Simulation summary

* CoV2Se4(40-1) in C2/m, outermost layer Co0.5Se0.5 (out of CoSe2), subsurface a half layer of V, a half layer of Se, a half layer of Se, a half layer of V, Co0.5Se1.5 (out of CoSe2) and V, from the bulk band edges: HSE06 hybrid DFT ionization potential 5.02 eV
* K6Pb2O5 in P-1, (203) surface, ending in Pb (out of PbO) over half a plane of K12Pb2O8, O (out of PbO) and PbO, from the bulk band edges: HSE06 hybrid DFT ionization potential 3.77 eV
* KLuS2 in R-3m, (10-14) surface, ending in S over KLu, from the bulk band edges: r2SCAN meta-GGA ionization potential 4.93 eV
* Ruddlesden-Popper Sr3Mn2O7(001), outermost layer O, subsurface Sr, from the bulk band edges: r²SCAN+U ionization potential 3.65 eV